[r²SCAN] forsterite (Mg2SiO4) (space group Pnma): density ρ = 3.23 g/cm3, energy relative to competing phases = -28 meV per atom, E_coh = 5.86 eV atom⁻¹ [experiment: density 3.21 g/cm³ (forsterite, given as specific gravity)]
[r²SCAN] Li3NbO4 (space group P-3m1): density ρ = 3.13 g/cm3, E_coh = 5.41 eV atom⁻¹
[r²SCAN] SrLaCuO₄ (space group I4mm), spin-unpolarized: density ρ = 6.41 g/cm3, E_coh = 5.47 eV atom⁻¹, electronic density of states at the Fermi level N(E_F) = 0.252 per eV per atom
[GGA-PBE] Heusler Co₂FeIn: density ρ = 8.97 g/cm3, energy relative to competing phases = 118 meV per atom, E_coh = 4.24 eV atom⁻¹, electronic density of states at the Fermi level N(E_F) = 0.36 per eV per atom